First-principles data

tetragonal AlGa2P2As in I-4m2 was studied in HSE06 hybrid DFT, where its theoretical band gap equals 2.1 eV.